Computed values

- Si3N4(0001) (β phase, NH2: 6.0 nm⁻², NH: 6.0 nm⁻²), surface N atom (bonded to 2 H and Si; accepting an H bond from N; level with the surface's top heavy atom; one of 9 alike): r2SCAN on r2SCAN+rVV10 geometries Bader charge of N (ground state) -1.62 e, Bader charge of N (with the core hole, counting its charge) -1.42 e
- ZrO2:Mg (9.38 cat%) in the monoclinic P21/c phase with compensating V_O on 4.69% of sites, fully relaxed, single Zr29Mg3O61 SQS: LDA (remark: not checked against measurements; a more distorted form of the stress-free polar phase is lower) energy relative to the polar Pca21 phase -29.1 meV per formula unit
- MoO2(acac)2 adsorbed on Mo(321), acac: acetylacetonate: optB88-vdW//rev-vdW-DF2 (remark: the same calculation in rev-vdW-DF2 missed its lab check on binding energies; some starts fell apart, so it may be short-lived) harmonic free energy of adsorption at 10 Pa (200 °C) -4.94 eV, harmonic free energy of adsorption at 10 Pa (300 °C) -4.58 eV, harmonic free energy of adsorption at 10 Pa (400 °C) -4.22 eV
- Si(100)-(2×1), with one F on each dimer atom, etch step (*Si)SiF3 + HCl(g) → *SiH + SiClF3(g) (HCl breaking the last Si-Si back bond; once the site has reacted with 2 F2), 1.18 nm² cell: r2SCAN+rVV10 Si-Cl distance at the transition state (a bond that the reaction forms) 2.81 Å, Si-H distance at the transition state (a bond that the reaction forms) 1.85 Å, Cl-H distance at the transition state (a bond that the reaction breaks) 1.74 Å, Si-Si distance at the transition state (a bond that the reaction breaks) 2.67 Å, lower bound on the transition state's imaginary frequency 754 cm-1
- Ga5Rh3 (P-1), r2SCAN-relaxed structure, a < b < c: PBEsol + Boltzmann transport with a constant mean free path (remark: the same calculation in r2SCAN missed its lab check; a component's sign depends on the scattering that is assumed) ordinary weak-field Hall coefficient at 295 K (negative if electron-like) (averaged over directions) 0.433 ×10⁻¹⁰ m³/C
- NO* → N* + O* on Al-terminated γ-TiAl(110): rev-vdW-DF2 (remark: not checked against measurements) reaction energy (each species adsorbed separately) -3.67 eV
- amorphous In-Zn mixed oxide with a molar In-to-Zn ratio of 1:3, Zn atom (bonded to 4 O and 1 H; to 4 O without the defect; 2.14 Å from the defect) at an O vacancy holding one H (charge -1; as H on metal; the missing O was bonded to 1 In and 3 Zn; nearest metals Zn at 1.5 Å, Zn at 1.8 Å, In at 2.0 Å, Zn at 2.5 Å and Zn at 3.1 Å): r²SCAN (remark: not checked against measurements; a learned potential made the glass; it may ionize in a larger cell; metals trap two of the electrons, and in HSE06 such forms are almost never as stable as charge +1; without the cell's charged background, about 0.2 eV higher per unit of positive charge; with the core hole its sign may differ) initial-state Zn 1s binding-energy shift (relative to its element's mean in the defect-free film) -0.05 eV, initial-state Zn 1s binding-energy shift (relative to the same atom without the defect) 0.21 eV
- wurtzite indium mononitride (P63mc), Ga substituting for In (GaIn), charge-neutral: GGA-PBEsol (remark: the host's gap nearly or wholly closes in this functional) stretching force constant between Ga and N (the nearest N) 5.8 eV/Å², stretching force constant between Ga and N (the 2nd to 4th nearest N) 5.3 eV/Å²
- m-phase ZrO2 (P21/c) containing lanthanum at 6.25% and tungsten at 3.12% of all cations, fully relaxed, single Zr29La2WO64 SQS: r2SCAN+rVV10 mean Born effective charge of La 4.35 e, mean Born effective charge of Zr 5.33 e, mean Born effective charge of W 6.72 e, mean Born effective charge of O -2.66 e
- amorphous Ga-Zn mixed oxide with a molar Ga-to-Zn ratio of 1:1, O atom (bonded to 1 Ga and 3 Zn at 1.87 to 2.12 Å), quenched, defect-free, sample ID 1: LAK on r2SCAN geometries (remark: such values missed their lab check; a learned potential made the glass) quadrupole coupling C_Q of ¹⁷O 2.11 MHz
- gas-phase dissociative electron attachment e⁻ + AlMe2Cl → AlMeCl⁻ + CH3: CCSD(T)//ωB97X-D3(BJ) (remark: not checked against measurements) thermochemical threshold energy at 0 K 1.96 eV
- gas-phase dissociation B(OEt)2 → B(OEt) + OEt: r2SCAN-D4//ωB97X-D3(BJ) (remark: not checked against measurements; a structure keeps a stray imaginary mode) bond dissociation energy at 0 K 3.73 eV
- hydrolytic Si–N scission by liquid H2O in a Si(NH2)2F-NHSiH3 cluster representing silicon nitride, associative reaction in pure water with 2 more waters included explicitly: DLPNO-CCSD(T)/CBS//B3LYP-D4 plus ωB97M-V/SMD solvation (remark: this method missed its lab check; the change with temperature is unreliable; ωB97M-V's Si-N barriers are far below those from measured etch rates) log10 of the Eyring rate per bond in s⁻¹ (80 °C, in pure water) -0.7, log10 of the Eyring rate per bond in s⁻¹ (160 °C, in pure water) -0.2
- gaseous TiCl3(acac), acac: acetylacetonato: PBE0-D3(BJ) dipole moment 7.59 D, HOMO energy -7.92 eV, calculated HOMO-LUMO gap 4.84 eV, zero-point energy 308.4 kJ/mol, standard entropy at 298 K 498 J/(mol K), harmonic wavenumber of the strongest infrared band 1653 cm-1
- S-loss channel forming ReS⁻ in DEA to gaseous ReS2: ωB97M-V//ωB97X-D3(BJ) (remark: not checked against measurements) thermochemical threshold energy at 0 K 2.70 eV
- amorphous indium gallium zinc oxide with an atomic ratio of In:Ga:Zn = 2:1:2, Zn atom (bonded to 4 O; to 5 O without the defect; 2.30 Å from the defect) at an O vacancy holding two H (charge +2; as one H on metal and a hydroxyl; the missing O was bonded to 3 In and 1 Ga; nearest metals Ga at 1.8 Å, In at 2.3 Å, In at 2.5 Å, In at 2.5 Å and Ga at 3.6 Å): HSE06 on r2SCAN geometries (remark: such values missed their lab check; a learned potential made the glass) quadrupole coupling C_Q of ⁶⁷Zn -12.1 MHz